Calculated properties

When Cs2RbMg12As9 (space group Cmmm) is calculated with DFT-r2SCAN (remark: doubtful: it includes the strain energy of another functional's geometry), the enthalpy of formation is -0.82 eV/atom.
We ran RPA@r²SCAN on TiNbRu3Al3 (space group Pmm2) and found that its enthalpy of formation is -0.39 eV/atom.
When Y2Ni6AlTl3 (space group C2/m) ((100) plane strained biaxially by +3%, remaining dimensions unchanged) is calculated with DFT-PBEsol, the calculated band gap is 0.00 eV.
When YScSe2O6F2 (space group Pm) (+1.6% equibiaxial strain in (010)) is calculated with DFT-r2SCAN, the unit cell dimension a is 4.321 Å, the length of lattice vector b is 6.811 Å, the unit-cell parameter c is 6.530 Å, the ρ is 3.693 g/cm3, the mean nearest-neighbor separation is 1.853 Å and the distance from yttrium to the closest atom in its first coordination shell is 2.156 Å.
We ran rVV10 on TiVMn2S8 (space group P-1) and found that its volume per atom is 18.5 Å^3/atom.
When PdPt2CoGe2 (space group P-6m2) is calculated with DFT-r2SCAN, the volume per atom is 14.1 Å^3/atom.
We ran MACE-MPA-0 (machine-learned potential) on Cr2TaMoC4 (space group Pmm2) (+0.75% uniaxial strain along [010]) and found that its volume per atom is 9.7 Å^3/atom.
We ran DFT (LDA) on hcp Co (space group P63/mmc) (spins parallel) and found that its net magnetization is 1.50 μB per atom. In experiments on Co (hcp, P63/mmc), the saturation moment per atom is 1.7 μB.
We ran MS-B86bl on TaCoNi2Al4 (space group P4/mmm) and found that its enthalpy of formation is -0.43 eV/atom.
When TiV3Co4Ge4 (space group Pm) is calculated with AM05, the DOS within ~0.4 eV of EF is 0.880 states/eV per atom.
When CoNi5Ti (space group I4mm) is calculated with DFT-r2SCAN, the enthalpy of formation is -0.05 eV/atom.
We ran DFT-r2SCAN on Ni3AgSn3 (space group Cm) and found that its mean distance d_avg of the 9 nearest atoms from the Ag site is 2.814 Å.